First-principles data

We ran r2SCAN on Zr₆FeTe₂ (P6̄2m) and found that its total magnetic moment per atom is 0.15 Bohr magnetons per atom.
We ran r2SCAN on YCo2Ge2 (I4/mmm) and found that its total magnetic moment per atom is 0.00 Bohr magnetons per atom.